DFT (r2SCAN) predicts that Zr2CoGe (space group P21/m) has a calculated electronic band gap of 0.00 eV. vdW-DF-cx gives CuPt-ordered Ga0.5Al0.5As a calculated electronic band gap of 0.27 eV.